Simulation summary

Crystal  Symmetry  System  Theory  Perpendicular strain ε⊥ along the (0001) normal [%]
tungsten molybdenum sulfide (WMo3S8)  P-6m2, #187  +0.5% biaxial strain in the (0001) plane  PBE+D3(BJ)  -0.165